DFT results

r2SCAN+D3(BJ) run on C4H7I2NS2 (Cc), at 2.5 GPa (remark: without LO-TO splitting) finished: highest phonon wavenumber at q = 0 (without LO–TO splitting) = 3208 cm-1
MVS run on SnSbSe2 (P2_1/m) finished: density of states within about 0.2 eV of the Fermi energy = 0.185 states/eV per atom
HSE06 hybrid DFT run on V2MgO4 (Cmcm), no spin finished: calculated band gap E_g = 0.00 eV
rVV10 run on 2H-MoTe2 (P63/mmc), +0.75% biaxial strain in the (11-20) plane finished: hole eff. mass (directional harmonic avg.) = 1.442 m₀, energy relative to the unstrained structure = 0.787 meV atom⁻¹, avg. in-plane stress (+ = tension) = 0.621 GPa